Computed values

Compound & System & Method & Remark & Result \\
\hline
Ni(PF3)4/SiH2Cl2 thermal ALD of NiSi (Ni(PF3)4 dosed first) on Ni/Si-terminated NiSi(111) & doses: 10 Pa for 2 s then 100 Pa for 10 s, with 5 s purges & a mean-field microkinetic model on RPBE//rev-vdW-DF2 (worse than guessing on published processes) & this model missed its lab check; no growth of NiSi; that may be false, as this functional puts deposition too far uphill & net Ni growth per cycle (100 °C) 0.00 atoms/nm²; net Si growth per cycle (100 °C) 0.00 atoms/nm²; net Ni growth per cycle (200 °C) 0.00 atoms/nm²; net Si growth per cycle (200 °C) 0.00 atoms/nm²; net Ni growth per cycle (300 °C) 0.00 atoms/nm²; net Si growth per cycle (300 °C) 0.00 atoms/nm² \\
thermal ALD of Ni2Si on Ni-terminated δ-Ni2Si(100) (axes b < a < c) from NiCp2, then SiH2I2 & doses: 10 Pa for 2 s then 100 Pa for 10 s, with 5 s purges & a mean-field microkinetic model on RPBE//rev-vdW-DF2 (worse than guessing on published processes) & this model missed its lab check; the model has no sink for the precursor's carbon, so any that stays limits growth; some by-products' volatility is assumed; saturation is unsure, as dense layers rebuild the surface; no growth of Ni2Si; that may be false, as this functional puts deposition too far uphill & net Ni growth per cycle (100 °C) 0.00 atoms/nm²; net Si growth per cycle (100 °C) 0.00 atoms/nm²; net Ni growth per cycle (200 °C) 0.00 atoms/nm²; net Si growth per cycle (200 °C) 0.00 atoms/nm²; net Ni growth per cycle (300 °C) 0.00 atoms/nm²; net Si growth per cycle (300 °C) 0.00 atoms/nm² \\
thermal ALD of NiSi2 on Si-terminated NiSi2(111) from NiCp(NO), then SiH3CH3 & doses: 10 Pa for 2 s then 100 Pa for 10 s, with 5 s purges & a mean-field microkinetic model on r²SCAN+rVV10//rev-vdW-DF2 (worse than guessing on published processes) & this model missed its lab check; growth from the precursor alone may be false; the model has no sink for the precursor's carbon, so any that stays limits growth; saturation is unsure, as dense layers rebuild the surface; no growth of NiSi2, with solid Si3N4 favoured; that may be false, as this functional puts deposition too far uphill & net Ni growth per cycle (100 °C) 0.00 atoms/nm²; net Si growth per cycle (100 °C) 0.00 atoms/nm² \\